one fluorine atom introduced into the amorphous Ta4N structure, in one cell, at the highest saddle of the easiest endless path, with nearby atoms Ta 2.15, Ta 2.17, Ta 2.23, Ta 2.30 Å away by r2SCAN (remark: a learned potential made the glass) → ωim of F in the fixed host, lowest of three modes 16 cm⁻¹, second-highest of the three vibrational frequencies of F in the frozen host 271 cm⁻¹, ν_max of the three F modes (host fixed) 419 cm⁻¹